Simulation summary

rhombohedral CuBa₂O₂I (#166); DFT-PBEsol; elastic constant C33: 66.75 GPa; elastic constant C44: 13.75 GPa; Poisson's ratio (Hill average): 0.349; longitudinal speed of sound in a polycrystal: 3.517 km/s; transverse speed of sound in a polycrystal: 1.692 km/s; elastic Debye temperature: 189.2 K
tetragonal LiRbO (#129); DFT (LDA); elastic constant C33: 21.95 GPa; elastic constant C44: 17.57 GPa; Poisson's ratio (Hill average): 0.187; longitudinal speed of sound in a polycrystal: 3.714 km/s; transverse speed of sound in a polycrystal: 2.304 km/s; elastic Debye temperature: 312.3 K